## amorphous Al2O3 on amorphous SiO2, O atom (bonded to 4 Al at 1.82 to 1.99 Å; 4.8 Å from the defect's centre; 1.6 Å into the amorphous Al2O3 from the interface) at an O vacancy with added 2 F (charge 0; 1.8 Å into the amorphous Al2O3 from the interface) in a stack
HSE06 ΔSCF results
remark: atoms' shifts narrowly missed their lab check; one small model of the interface; includes a wider rearrangement of the stack
ΔE_B(O 1s) referenced to the average line position inside the a-Al2O3 layer without the defect: 0.35 eV

## clean cubic TaN(100) in a distorted geometry, O atom (bonded to N, and to Ta of the surface) of intact adsorbed NO, adsorbed at a surface density of 0.65 × 10¹⁴ per cm²
PBEsol ΔSCF on r2SCAN+rVV10 geometries results
remark: not checked against measurements; the thin slab distorts; the surface is metastable, as it has a lower form; the slab is probably too thin, so it may be 0.4 eV off; a bond of the surface opens
work-function-corrected O 1s binding energy shift vs. O with 2 bonded H neighbours in H2O vapour (Φ of the adsorbate-free surface added): -4.41 eV

## bare (001) surface of C54-TiSi2, O atom (bonded to Mo, and to Ti of the surface) of intact adsorbed MoOCl4, adsorbed at a surface density of 0.64 × 10¹⁴ per cm²
PBEsol ΔSCF on r2SCAN+rVV10 geometries results
remark: not checked against measurements; the thin slab distorts; the surface is metastable, as it has a lower form; partly dissociated, with a bond stretched by over 18%; at best metastable, as a reacted form is lower
BE(O 1s) + Φ(adsorbate-free surface) − BE(O 1s, O bonded to Mo in MoOCl4 gas): -5.67 eV

## bixbyite indium oxide in Ia-3, Mg_In-Hf_In, charge 0, on the In site with 6 O at 2.13 to 2.23 Å and the In site with 6 O at 2.18 Å, atom: O with 1 Hf at 2.12 Å, 2 In at 2.13 to 2.21 Å and 1 Mg at 2.20 Å, 2.1 Å from the defect
PBEsol ΔSCF on r2SCAN geometries results
remark: such values missed their lab check
ΔE_B(O 1s) relative to the perfect crystal: -0.08 eV

## amorphous In-Ga-Zn oxide (In:Ga:Zn = 4:2:3), O atom (neighbours Ga at 2.04 Å (which has 5 O), Zn at 2.06 Å (4 O), In at 2.11 Å (4 O), In at 2.26 Å (6 O); 2.77 Å from the defect) at an O vacancy (charge +2; the missing O was bonded to 1 In, 1 Ga and 1 Zn; nearest metals In at 2.3 Å, Zn at 2.7 Å, Zn at 2.7 Å, Ga at 3.2 Å and Ga at 3.4 Å)
LAK ΔSCF on r2SCAN geometries results
remark: not checked against measurements; a learned potential made the glass; includes a lasting rearrangement of the glass; without the cell's charged background, about 0.2 eV higher per unit of positive charge
ΔBE(O 1s) relative to the O mean in the defect-free film: 0.12 eV

## SiO2 on Si0.75Ge0.25(001) pseudomorphic to Si, O atom (bonded to 2 Si at 1.60 to 1.64 Å with an angle of 150°; 3.0 Å from the defect's centre; 4.2 Å into the amorphous SiO2 from the interface) at interstitial H (charge -1; 4.5 Å into the amorphous SiO2 from the interface) in a stack
HSE06 ΔSCF results
remark: atoms' shifts narrowly missed their lab check; one small model of the interface; the alloy is an ordered stand-in
ΔBE (O 1s, same atom, with defect minus without): -0.88 eV

## amorphous gallium-zinc oxide (2:1 Ga:Zn), O atom (neighbours Ga at 1.92 Å (which has 4 O), Zn at 1.94 Å (4 O), Zn at 2.00 Å (4 O), Zn at 2.16 Å (4 O)), pristine structure from quench run 4
r2SCAN ΔSCF results
remark: not checked against measurements; a learned potential made the glass
ΔBE(O 1s) relative to the O mean in the defect-free film: 0.17 eV

## Si2N2O on Si(001), O atom (bonded to 2 Si at 1.58 to 1.61 Å with an angle of 147°; 3.0 Å from the defect's centre; 2.6 Å into the amorphous Si2N2O from the interface) at a Si dangling bond (backed by two N and one O) with added F (charge 0; 3.2 Å into the amorphous Si2N2O from the interface) in a stack
r2SCAN ΔSCF on HSE06 geometries results
remark: atoms' shifts narrowly missed their lab check; one small model of the interface
ΔBE (O 1s, same atom, with defect minus without): -0.19 eV

## a-HfO2-coated a-InGaZn4O7, O atom (bonded to 1 H at 1.00 Å, 2 Zn at 2.04 to 2.05 Å and 1 In at 2.14 Å; bonded to the added H; 2.2 Å into the amorphous InGaZn4O7 from the interface) at an O vacancy with added 2 H (charge +4; 2.0 Å into the amorphous InGaZn4O7 from the interface) in a stack
PBEsol ΔSCF on HSE06 geometries results
remark: atoms' shifts narrowly missed their lab check; one small model of the interface; includes a wider rearrangement of the stack; the passivant doesn't stay bonded at the defect
ΔE_B(O 1s) referenced to the average line position inside the a-InGaZn4O7 layer without the defect: 1.79 eV
O 1s binding energy shift due to initial-state effects, relative to the line averaged over the interior of the amorphous InGaZn4O7 before the defect is introduced: 1.22 eV
core-hole relaxation contribution to the O 1s chemical shift vs. the defect-free a-InGaZn4O7 interior average: 0.57 eV

## aminated monoclinic HfO2(001) slab with 3.8 NH2 and 3.8 OH per nm², both in bridge sites, O atom (bonded to H and C; donating an H bond to O) of intact adsorbed hexafluoroacetylacetone (enol), adsorbed at a surface density of 0.95 × 10¹⁴ per cm²
PBEsol ΔSCF on r2SCAN+rVV10 geometries results
remark: not checked against measurements; the surface is metastable, as it has a lower form; at best metastable, as a reacted form is lower; a bond of the surface opens
oxygen 1s core-level binding-energy shift relative to O bonded to H and C in gaseous Hhfac: -2.98 eV

## amorphous In-Ga-Zn oxide (In:Ga:Zn = 1:1:2), O atom (neighbours Zn at 1.83 Å (which has 3 O), Ga at 1.86 Å (4 O), Ga at 1.91 Å (4 O); 3.4 Å from the defect) at an O vacancy (charge +2; the missing O was bonded to 2 In and 2 Zn; nearest metals Zn at 1.8 Å, In at 2.3 Å, In at 2.3 Å, Zn at 2.8 Å and Ga at 3.3 Å)
r2SCAN ΔSCF results
remark: not checked against measurements; a learned potential made the glass; without the cell's charged background, about 0.2 eV higher per unit of positive charge
ΔBE(O 1s) relative to the O mean in the defect-free film: 0.60 eV

## amorphous indium-zinc oxide (1:5 In:Zn), random atom, defect-free
r2SCAN ΔSCF results
remark: not checked against measurements; a learned potential made the glass
ΔBE(O 1s) vs. the defect-free film's O mean, avg. of the 20 sites bonded to 1 In + 3 Zn: -0.02 eV
average O 1s chemical shift for oxygen bonded to 4 Zn (16 sites, relative to the mean oxygen binding energy in the defect-free film): 0.01 eV
Zn 2p core-level shift (CLS) averaged over 12 sites and referenced to the mean Zn binding energy in the defect-free film: -0.01 eV
Zn 2p chemical shift with respect to the average Zn 2p binding energy in the defect-free film, lowest of 12 sites: -0.21 eV
Zn 2p BE shift vs. the defect-free film's Zn mean (highest of 12 sites): 0.25 eV
site-to-site variation (1σ) in the Zn 2p core-level shift across 12 sites: 0.16 eV

## clean rutile SnO2(110), O atom (in CHO2; bonded to C, and to Sn of the surface; one of 2 alike) of reacted HCOOH (split into CHO2 (on Sn) and H (on O)), adsorbed at a surface density of 0.78 × 10¹⁴ per cm²
PBEsol ΔSCF on r2SCAN+rVV10 geometries results
remark: not checked against measurements; other products may be lower
E_B(O 1s) − E_B(O 1s, O bonded to C in HCOOH gas): -0.20 eV

## dried amorphous SiO2 substrate with exposed, strained silicon sites and 1.4 × 10¹⁴ free OH groups per cm², O atom (in CH3O; bonded to C, and to Si of the surface) of reacted SiPh(OMe)3 (split into C8H11O2Si (on O) and CH3O (on Si)), adsorbed at a surface density of 0.69 × 10¹⁴ per cm²
r2SCAN ΔSCF on r2SCAN+rVV10 geometries results
remark: not checked against measurements; one small patch, and a learned potential made the glass; the surface is metastable, as it has a lower form; other products may be lower
core-level O 1s binding-energy shift (relative to O bonded to C and Si in gaseous SiPh(OMe)3): -0.37 eV
initial-state part of the O 1s shift (relative to O bonded to C and Si in gaseous SiPh(OMe)3): 0.25 eV

## hafnon (hafnium silicate), Bi_Hf, charge +1, atom: O with 1 Si at 1.65 Å, 1 Bi at 2.14 Å and 1 Hf at 2.26 Å, 2.1 Å from the defect
r2SCAN ΔSCF results
remark: such values missed their lab check
ΔE_B(O 1s) relative to the perfect crystal: 0.54 eV
initial-state term of ΔE_B(O 1s) (defective minus perfect crystal): 1.04 eV
final-state term of the O 1s CLS (referenced to the defect-free bulk): -0.50 eV

## HfO2 on Si(001) with an interfacial SiO2 layer, O atom (bonded to 1 B at 1.36 Å and 1 Si at 1.67 Å with an angle of 136°; bonded to the added B; 0.3 Å into the Si from the Si/SiO2 interface at the channel's upper face) at a Si dangling bond (backed by two Si and one O) with B in place of the Si (charge 0; 1.0 Å into the Si from the Si/SiO2 interface at the channel's upper face) in a stack
HSE06 ΔSCF results
remark: atoms' shifts narrowly missed their lab check; one small model of the interface
ΔBE (O 1s, same atom, with defect minus without): 0.41 eV

## orthorhombic Hf0.5Zr0.5O2(100) slab supported on non-crystalline SiO2, O atom (bonded to 2 Zr at 2.06 to 2.22 Å and 2 Hf at 2.11 to 2.38 Å; 2.7 Å from the defect's centre; 2.9 Å into the orthorhombic Hf0.5Zr0.5O2 from the interface) at an O vacancy (charge +2; 4.5 Å into the orthorhombic Hf0.5Zr0.5O2 from the interface) in a stack
HSE06 ΔSCF results
remark: atoms' shifts narrowly missed their lab check; one small model of the interface; the alloy is an ordered stand-in
ΔBE (O 1s, same atom, with defect minus without): 0.60 eV

## amorphous In-Ga-Zn oxide (In:Ga:Zn = 1:3:6), O atom (neighbours Ga at 1.95 Å (which has 5 O), In at 2.10 Å (5 O), Zn at 2.13 Å (4 O), Zn at 2.13 Å (4 O); 3.1 Å from the defect) at an O vacancy holding one H (charge +1; as H on metal; the missing O was bonded to 3 In and 1 Zn; nearest metals In at 2.2 Å, In at 2.5 Å, Zn at 2.5 Å, In at 2.5 Å and In at 3.0 Å)
r2SCAN ΔSCF results
remark: not checked against measurements; a learned potential made the glass; without the cell's charged background, about 0.2 eV higher per unit of positive charge
ΔBE(O 1s) relative to the O mean in the defect-free film: 0.26 eV

## HfO2/SiO2 on Si0.75Ge0.25(001) strained to Si, O atom (bonded to 2 Si at 1.61 to 1.62 Å with an angle of 152°; 3.0 Å from the defect's centre; 2.4 Å into the amorphous SiO2 from the Si0.75Ge0.25/SiO2 interface at the channel's upper face) at a Si dangling bond (backed by one Ge, one O and one Si) with added S (charge -1; 0.2 Å into the Si0.75Ge0.25 from the Si0.75Ge0.25/SiO2 interface at the channel's upper face) in a stack
HSE06 ΔSCF results
remark: atoms' shifts narrowly missed their lab check; one small model of the interface; the alloy is an ordered stand-in
O 1s binding energy shift with respect to the average peak position within the amorphous SiO2 on top of the channel without the defect: -0.59 eV

## nitrided SiO2 on the polar faces of 4H-SiC, O atom (bonded to 2 Si at 1.58 to 1.69 Å with an angle of 145°; 2.3 Å from the defect's centre; 0.9 Å into the amorphous SiO2 from the interface at the C face (000-1) of 4H-SiC) at interstitial H (charge -1; 0.2 Å into the amorphous SiO2 from the interface at the C face (000-1) of 4H-SiC) in a stack
r2SCAN ΔSCF on HSE06 geometries results
remark: atoms' shifts narrowly missed their lab check; one small model of the interface; atoms move off their sites
ΔBE (O 1s, same atom, with defect minus without): -1.51 eV

## a-InGaZnO4 (cooling rate 270 K/ps), hydroxyl's O at interstitial H (charge +1)
r2SCAN ΔSCF results
remark: a learned potential made the glass; without the cell's charged background, about 0.2 eV higher per unit of positive charge; some sites include a lasting rearrangement of the glass
O 1s core-level shift (CLS) averaged over 36 sites and referenced to the mean O binding energy in the defect-free film: 1.58 eV
O 1s chemical shift with respect to the average O 1s binding energy in the defect-free film, lowest of 36 sites: 0.35 eV
O 1s BE shift vs. the defect-free film's O mean (highest of 36 sites): 2.48 eV
ΔBE(O 1s) vs. the defect-free film's O mean, avg. of the 7 sites bonded to 2 In + 1 Zn: 1.39 eV

## amorphous indium-gallium oxide (1:2 In:Ga), random atom, defect-free
HSE06 ΔSCF on r2SCAN geometries results
remark: not checked against measurements; a learned potential made the glass
O 1s core-level shift (CLS) averaged over 64 sites and referenced to the mean O binding energy in the defect-free film: -0.02 eV
O 1s chemical shift with respect to the average O 1s binding energy in the defect-free film, lowest of 64 sites: -0.89 eV
O 1s BE shift vs. the defect-free film's O mean (highest of 64 sites): 1.14 eV
site-to-site variation (1σ) in the O 1s core-level shift across 64 sites: 0.45 eV
average O 1s chemical shift for oxygen bonded to 3 Ga (12 sites, relative to the mean oxygen binding energy in the defect-free film): 0.33 eV
ΔBE(O 1s) vs. the defect-free film's O mean, avg. of the 16 sites bonded to 2 In + 1 Ga: -0.22 eV

## Y2O3(111) (bixbyite, clean surface), O atom (bonded to Mo) of intact adsorbed MoO2Cl2, adsorbed at a surface density of 0.52 × 10¹⁴ per cm²
r2SCAN ΔSCF on r2SCAN+rVV10 geometries results
remark: not checked against measurements; partly dissociated, with a bond stretched by over 18%; at best metastable, as a reacted form is lower; less sure, as electrons probably drifted into a level that the hole pulls down
E_B(O 1s) − E_B(O 1s, O bonded to Mo in MoO2Cl2 gas): -2.28 eV
final-state component ΔE_final of the O 1s shift from O bonded to Mo in MoO2Cl2 gas: -1.45 eV

## bare TiN(100) surface, O atom (bonded to S) of intact adsorbed MeSO3H, adsorbed at a surface density of 0.86 × 10¹⁴ per cm²
PBEsol ΔSCF on r2SCAN+rVV10 geometries results
remark: not checked against measurements; at best metastable, as a reacted form is lower; the hole is probably overscreened in this small cell; a charge-transfer final state, so the main line may lie higher
core-level O 1s binding-energy shift (relative to O bonded to S in gaseous MeSO3H, 1.43 Å from its heavy neighbour, after adding the adsorbate-free surface's work function): -1.77 eV

## amorphous gallium-zinc oxide (1:5 Ga:Zn), O atom (neighbours Zn at 1.92 Å (which has 4 O), Zn at 1.95 Å (4 O), Zn at 2.05 Å (3 O), Zn at 2.05 Å (4 O); 3.59 Å from the defect) at an O vacancy holding one H (charge -1; as H on metal; the missing O was bonded to 4 Zn; nearest metals Zn at 1.9 Å, Zn at 2.0 Å, Zn at 2.1 Å, Zn at 2.2 Å and Zn at 3.4 Å)
r2SCAN ΔSCF results
remark: not checked against measurements; a learned potential made the glass; it may ionize in a larger cell; metals trap two of the electrons, and in HSE06 such forms are almost never as stable as charge +1; without the cell's charged background, about 0.2 eV higher per unit of positive charge
ΔBE(O 1s) relative to the O mean in the defect-free film: -0.47 eV

## bare rutile TiO2(110), O atom (in ClMoO2; bonded to Mo) of reacted MoO2Cl2 (split into ClMoO2 (on O and Ti) and Cl (on Ti)), coverage 0.87 per nm²
r2SCAN ΔSCF on r2SCAN+rVV10 geometries results
remark: not checked against measurements; other products may be lower
E_B(O 1s) − E_B(O 1s, O bonded to Mo in MoO2Cl2 gas): -1.28 eV
O 1s BE shift, initial-state part (reference: O bonded to Mo in gas-phase MoO2Cl2): 0.22 eV
final-state component ΔE_final of the O 1s shift from O bonded to Mo in MoO2Cl2 gas: -1.50 eV

## alpha-Al2O3 in R-3c, Ga on Al's site next to Zn on Al's site, charge -1, atom: O with 2 Al at 1.80 to 1.88 Å, 1 Zn at 1.94 Å and 1 Ga at 2.00 Å, 1.9 Å from the defect
HSE06 ΔSCF on r2SCAN geometries results
remark: such values missed their lab check
ΔE_B(O 1s) relative to the perfect crystal: -0.86 eV

## amorphous indium-zinc oxide (1:3 In:Zn), O atom (neighbours Zn at 1.84 Å (which has 3 O), Zn at 1.94 Å (4 O), Zn at 1.96 Å (4 O), Zn at 2.24 Å (4 O); 3.4 Å from the defect) at an O vacancy holding one H (charge +1; as H on metal; the missing O was bonded to 4 Zn; nearest metals Zn at 1.9 Å, Zn at 2.0 Å, Zn at 2.1 Å, Zn at 2.7 Å and Zn at 3.4 Å)
LAK ΔSCF on r2SCAN geometries results
remark: not checked against measurements; a learned potential made the glass; without the cell's charged background, about 0.2 eV higher per unit of positive charge
ΔBE(O 1s) relative to the O mean in the defect-free film: 0.38 eV

## amorphous indium-gallium oxide (1:1 In:Ga), O atom (of a hydroxyl; neighbours In at 2.16 Å (which has 6 O), In at 2.19 Å (6 O), In at 2.40 Å (4 O); H at 0.970 Å; 0.97 Å from the defect) at interstitial H (charge -1; as a hydroxyl; nearest metals In at 2.5 Å, In at 2.5 Å, In at 2.6 Å, In at 2.8 Å and Ga at 3.0 Å)
HSE06 ΔSCF on r2SCAN geometries results
remark: a learned potential made the glass; metals trap two of the electrons, and in HSE06 such forms are almost never as stable as charge +1; includes a lasting rearrangement of the glass; without the cell's charged background, about 0.2 eV higher per unit of positive charge
ΔBE(O 1s) relative to the O mean in the defect-free film: 1.72 eV

## a-HfO2-coated a-In2O3, O atom (bonded to 3 In at 2.02 to 2.05 Å; 3.1 Å from the defect's centre; 3.0 Å into the amorphous In2O3 from the interface) at an In vacancy with added 3 H (charge +2; 3.5 Å into the amorphous In2O3 from the interface) in a stack
r2SCAN ΔSCF on HSE06 geometries results
remark: atoms' shifts narrowly missed their lab check; one small model of the interface; includes a wider rearrangement of the stack
ΔBE (O 1s, same atom, with defect minus without): -0.23 eV

## amorphous indium-zinc oxide (2:1 In:Zn), O atom (of a hydroxyl; neighbours In at 2.19 Å (which has 5 O), In at 2.28 Å (6 O), In at 2.32 Å (5 O); H at 0.978 Å; 0.98 Å from the defect) at interstitial H (charge -1; as a hydroxyl; nearest metals In at 2.4 Å, In at 2.7 Å, In at 2.7 Å, In at 3.3 Å and In at 3.4 Å)
r2SCAN ΔSCF results
remark: a learned potential made the glass; it may ionize in a larger cell; metals trap two of the electrons, and in HSE06 such forms are almost never as stable as charge +1; without the cell's charged background, about 0.2 eV higher per unit of positive charge
ΔBE(O 1s) relative to the O mean in the defect-free film: 1.70 eV

## a-SiO2-coated a-InGaZnO4 (model structure 2), O atom (bonded to 1 H at 0.98 Å and 1 Si at 1.66 Å with an angle of 115°; bonded to the added H; 0.4 Å into the amorphous InGaZnO4 from the interface) at an O vacancy with added 2 H (charge +4; 0.2 Å into the amorphous SiO2 from the interface) in a stack
PBEsol ΔSCF on HSE06 geometries results
remark: atoms' shifts narrowly missed their lab check; one small model of the interface; atoms move off their sites; the passivant doesn't stay bonded at the defect
ΔE_B(O 1s) referenced to the average line position inside the a-InGaZnO4 layer without the defect: 3.64 eV
O 1s binding energy shift due to initial-state effects, relative to the line averaged over the interior of the amorphous InGaZnO4 before the defect is introduced: 2.25 eV
core-hole relaxation contribution to the O 1s chemical shift vs. the defect-free a-InGaZnO4 interior average: 1.39 eV